hexagonal Ti₃C₂As in P6₃/mmc
functional: r²SCAN
shear modulus of elasticity: 99 GPa
E: 256 GPa